diamond cubic Si [No. 227], complex formed by a substitutional Se impurity and a substitutional In impurity (Se_{Si}–In_{Si}), charge 0, spin 1/2, about C3v symmetry, nucleus: Se with 3 Si at 2.48 Å and 1 In at 2.74 Å, part of the defect, 2.48 Å from the atom with the most spin; PBEsol on HSE06 geometries (remark: probably depends on the cell's size; the isotropic part lacks core polarization; in a test radical the isotropic part was over 25% off the all-electron value); isotropic ⁷⁷Se hyperfine coupling constant: 1021 MHz; ⁷⁷Se anisotropic HFCC A_dip (A∥ = A_iso + 2A_dip): 7.09 MHz